Calculated properties

r2SCAN run on AuCaBa2O6 (space group #225) finished: Fermi-level density of states = 0.84 per eV per atom